chd adsorbed on Ir(111) precovered with 3.1 acac per nm², 1.61 nm² cell, acac: acetylacetonate, chd: 1,3-cyclohexadiene | optB88-vdW//rev-vdW-DF2 (remark: the same calculation in rev-vdW-DF2 missed its lab check on clean surfaces; the layer has a lower arrangement that the search missed; the search may have missed a lower arrangement of the layer; the clean surface's cell may differ in width; it binds differently on the clean surface) | change in adsorption energy from the clean surface (positive if weaker) 1.83 eV
TiN(001)/amorphous HfO₂/TiN(001), Hf atom (bonded to 6 O at 1.95 to 2.50 Å and 1 N at 2.31 Å; bonded to the added O; 2.4 Å into the amorphous HfO2 from the electrode's outer plane) at interstitial O (1.9 Å into the amorphous HfO2 from the electrode's outer plane) in a stack | PBEsol ΔSCF on r2SCAN geometries (remark: atoms' shifts narrowly missed their lab check; one small model of the interface; the stack has a lower, rebuilt form; includes a wider rearrangement of the stack; atoms move off their sites; without the defect, a final state screened by an electron from the metal, up to 1 eV under the poorly screened one; a final state screened by an electron from the metal, up to 1 eV under the poorly screened one; the frozen core made Hf's shifts 21% too large in test molecules) | core-level Hf 4f binding-energy shift (relative to the same atom without the defect) 0.77 eV | initial-state part of the Hf 4f shift (relative to the same atom without the defect) 0.45 eV | final-state (screening) part of the Hf 4f shift (relative to the same atom without the defect) 0.32 eV
mono-H-terminated Ge(100)-(2×1) (one H bonded to each dimer atom), etch step I(g) → I (on its neighbour Ge), with the surface's Ge-Ge (the named bond) parted, and Ge-H formed (the first reaction of I• near the Ge-Ge dimer bond of (*Ge)2(*GeH)GeI), surface area of 1.28 nm² per cell | r2SCAN+rVV10 (remark: its electronic state is in doubt; without the halogen atom's spin-orbit coupling) | zero-point correction to the reaction energy (from the separated reactants to the product) -0.05 eV
bulk HfF4 (C2/c), etch reaction HfF4(s) + DME(g) → HfF4(DME)(g) (DME = 1,2-dimethoxyethane) | RPBE//r2SCAN+rVV10 (remark: only r2SCAN+rVV10 has a lab check's verdict) | overall reaction energy per atom removed 0.00 eV
hydroxylated (-111) facet of m-HfO₂ bearing 2.3 terminal and 2.3 bridging OH groups plus 2.3 adsorbed H₂O per nm², N atom (in C2H7N, which has no bond to the surface; bonded to H and 2 C; accepting an H bond from O, donating an H bond to O) of reacted Hf(NMe2)4 (split into C6H19HfN3 (with H from the slab, on Hf and O) and C2H7N (with H from the slab, with no bond to the surface)), surface concentration Γ = 0.76 nm⁻² | PBEsol ΔSCF on r2SCAN+rVV10 geometries (remark: its lab check passed, but had no case like this; other products may be lower) | core-level N 1s binding energy (from the vacuum level of the adsorbate-free surface, calibrated to one measured line) 404.85 eV
4H-SiC, Mg–P complex (Mg_Si–P_C), lowest-energy configuration for each charge state | DD-r2SCAN (remark: the spin is unsure; not checked against measurements) | relaxation volume (charge +1, Fermi level at the valence band top) 17.1 Å³ | relaxation volume (charge +1, Fermi level at the conduction band bottom) 17.6 Å³ | slope of the formation energy with tensile biaxial strain in the (001) plane (charge +1, Fermi level at the valence band top) -586 meV/% | slope of the formation energy with tensile strain under uniaxial stress along [100] (charge +1, Fermi level at the valence band top, minimum over orientations) -240 meV/% | slope of the formation energy with tensile strain under uniaxial stress along [100] (charge +1, Fermi level at the valence band top, maximum over orientations) -222 meV/%
interstitial B at the Si-terminated NiSi₂(111)/Ta-terminated WC-type TaN(0001) coincidence interface, 0.88 nm² of interface per solute atom, surface cell ratio 7:12, relative rotation 10.9°, residual TaN strain -1% / -1% | r2SCAN (remark: not checked against measurements; an idealized interface, with no sites tried inside the TaN; the fracture surfaces are metastable; the host has moments that may be an artifact; the conductor would break within itself first; a host atom has crossed to the other face) | free-surface segregation energy from an interstitial site in bulk NiSi2 (negative if bound) (solute on the TaN fracture surface) -4.25 eV
interstitial Na in amorphous W₃₆Si₁₄N₅₀, initial guess: largest voids, structure relaxed, mean across sites | r2SCAN (remark: not checked against measurements; a learned potential made the glass; the glass settled further at some sites) | solution energy (against bulk Na) -1.15 eV
Au(NO₃)(H₂O)(aq) + NO₃⁻ = Au(NO₃)₂⁻ + H₂O, ligand, in any protonation state: nitrate | DLPNO-CCSD(T)/CBS//B3LYP-D4 plus ωB97M-V/SMD solvation with no outer waters (remark: the same calculation in ωB97M-V/SMD missed its lab check; the method's mean absolute error on like measurements is 9.5 log units) | log10 of the binding constant at 25 °C 2.0
a-In-Zn-O (cation ratio In:Zn = 1:3), O atom (bonded to 1 In and 3 Zn; 3.32 Å from the defect) at interstitial H (charge +1; as a hydroxyl; nearest metals Zn at 2.4 Å, Zn at 2.5 Å, Zn at 2.7 Å, In at 2.8 Å and Zn at 3.0 Å) | r2SCAN (remark: such values missed their lab check; a learned potential made the glass) | quadrupole coupling C_Q of ¹⁷O 2.06 MHz | field-gradient asymmetry η 0.52
gaseous AlH2Cl, name: chlorodihydridoaluminium | binary-encounter-Bethe (BEB) theory on G0W0 levels//ωB97X-D3(BJ) (remark: not checked against measurements) | electron-impact ionization rate coefficient (Maxwellian electrons, kT = 2 eV) 1.4e-16 m³/s | electron-impact ionization rate coefficient (Maxwellian electrons, kT = 3 eV) 1.4e-15 m³/s | electron-impact ionization rate coefficient (Maxwellian electrons, kT = 5 eV) 1e-14 m³/s | electron-impact ionization rate coefficient (Maxwellian electrons, kT = 10 eV) 5.5e-14 m³/s
Ta2N (P-3m1), free-standing 0.7 nm thick (01-11) film, 9 atomic layers, both faces Ta-terminated and cut 0.18 Å above the next N layer, 300 K, current along [11-2-3] | PBEsol on rescaled r2SCAN geometries (remark: not checked against measurements) | ballistic conductance per width 4.14 G₀/nm | ballistic conductance per cross-sectional area 0.459 ×10¹⁵ S/m² | ratio to the bulk's ballistic conductance per area 0.538 | ratio to the bulk's conductivity (at the same constant relaxation time) 0.340
diamond cubic Si, Pt–Sn complex (Pt_Si–Sn_Si), charge +1, spin 1/2, about Cs symmetry, nucleus: Si with 1 Pt at 2.34 Å and 3 Si at 2.34 to 2.39 Å, 4.04 Å from the atom with the most spin, mean of 2 alike | HSE06 | net spin on the atom (in its Voronoi cell) 0.070 electrons | net s spin on the atom (in its PAW sphere) 0.002 electrons | net p spin on the atom (in its PAW sphere) 0.019 electrons | net d spin on the atom (in its PAW sphere) 0.004 electrons
reaction AlH2(Cp)* → AlH(Cp)* + H* on Al-terminated NiAl(100) | harmonic transition-state theory on r2SCAN+rVV10//rev-vdW-DF2 (remark: the same calculation in rev-vdW-DF2 missed its lab check on barriers) | log10 of the reaction probability per collision from the gas (300 °C) 0.0
cubic Ni (Fm-3m), substitutional vanadium impurity next to the vacancy, at the lowest point of the migration energy curve | PBEsol (remark: the same calculation in RPBE missed its lab check) | relaxation volume -2.7 Å³
(111)-oriented rock-salt MgO/CaO superlattice, period: 2 + 2 cation planes, stress: zero, space group: R-3m | HSE06 on r2SCAN+rVV10 geometries (remark: not checked against measurements) | calculated band gap 5.68 eV
a-In-Ga-O (cation ratio In:Ga = 1:1), O atom (bonded to 2 In and 1 Ga; 1.44 Å from the defect) at interstitial H (charge +1; as a hydroxyl; nearest metals Ga at 2.4 Å, Ga at 2.7 Å, In at 2.8 Å, In at 2.8 Å and In at 2.8 Å) | HSE06 on r2SCAN geometries (remark: such values missed their lab check; a learned potential made the glass) | quadrupole coupling C_Q of ¹⁷O 2.65 MHz
interstitial H near the interface of pseudomorphic Si on Si0.75Ge0.25(001), 6.8 Å into the Si from interface 1, bonded to 2 Si at charge +1, bonded to 1 Si at charge -1 | r2SCAN (remark: one site in one model; a metastable level in HSE06; the same calculation in HSE06 missed its lab check) | transition level above valence band of Si0.75Ge0.25 (0/-1) 0.33 eV
interstitial B near the interface of amorphous Al2O3 on amorphous InGa3Zn2O8, 1.4 Å into the amorphous InGa3Zn2O8 from interface 2, bonded to 4 O at charge +3, bonded to 1 Ga + 2 O at charge +1 | TASK (remark: one site in one model; one charge is only metastable; includes a wider rearrangement of the stack; not converged with the cell's size; an unsure charge correction; its depth differs with its charge; the same calculation in HSE06 missed its lab check) | transition level above valence band of amorphous InGa3Zn2O8 (+3/+2) 4.46 eV
homogeneous gas reaction in which Co(CO)₃ oxidatively adds HBr to afford CoHBr(CO)₃ | ωB97M-V//ωB97X-D3(BJ) (remark: this method missed its lab check on transition metals' reaction enthalpies; the path may end in a higher isomer of the product) | reaction enthalpy at 298 K -91.5 kJ/mol | Gibbs energy of reaction at 100 °C and 1 bar -41.6 kJ/mol | Gibbs energy of reaction at 200 °C and 1 bar -27.7 kJ/mol | Gibbs energy of reaction at 300 °C and 1 bar -13.9 kJ/mol | Gibbs energy of reaction at 400 °C and 1 bar -0.1 kJ/mol
Mo(C₆H₆)(CO)₃* → Mo(cyclo[CCHCHCHCHCH])(CO)₃* + H* on Mo(110) with 1.7 C₆H₆ per nm² adsorbed beforehand, in-plane cell area 1.75 nm² | RPBE//rev-vdW-DF2 (remark: the barrier may be too high, as the path starts above the reactants' lowest state; the clean surface's value is doubtful; it binds differently on the clean surface) | energy of the transition state less that on the clean surface, both relative to the gas 1.65 eV
amorphous Ga-Zn oxide (Ga:Zn = 2:1), Ga atom (neighbours O at 1.88, 1.89 and 1.98 Å; H at 1.55 Å; nearest metal Ga at 3.02 Å; 1.55 Å from the defect) at interstitial H (charge -1; as H on metal; nearest metals Ga at 1.6 Å, Ga at 3.3 Å, Ga at 3.4 Å, Ga at 3.5 Å and Ga at 3.5 Å) | r2SCAN (remark: such values missed their lab check; a learned potential made the glass; usually not the lowest form at this charge; the sign means little, as η is near 1) | quadrupole coupling C_Q of ⁷¹Ga 36.1 MHz | field-gradient asymmetry η 0.89
NiCl₂* → NiCl* + Cl* on δ-Ni₂Si(100) (b < a < c), Ni-terminated, 9.6 O nm⁻² precoverage, in-plane cell area 1.05 nm² | harmonic transition-state theory on optB88-vdW//rev-vdW-DF2 (remark: the same calculation in rev-vdW-DF2 missed its lab check on clean surfaces' barriers; the surface itself rearranges; an adsorbed state may be short-lived; it may split as it lands; the layer has a lower arrangement that the search missed; the barrier may be too high, as the path starts above the reactants' lowest state; the layer rearranges into a higher form than its reference, and a lower one may exist; may include a further rebuilding of the surface; the saddle is mainly another motion than the bond's breaking) | log10 of the forward rate constant in s⁻¹ (200 °C) 5.4 | log10 of the forward rate constant in s⁻¹ (300 °C) 6.6 | log10 of the forward rate constant in s⁻¹ (400 °C) 7.4
CH₃F/HfSi(210) (Si termination, lattice parameters b < c < a) | detailed balance with unit sticking on rev-vdW-DF2 (remark: this method missed its lab check on binding energies) | log10 of the desorption rate constant in s⁻¹ (200 °C) 9.2 | log10 of the desorption rate constant in s⁻¹ (300 °C) 10.1 | log10 of the desorption rate constant in s⁻¹ (400 °C) 10.8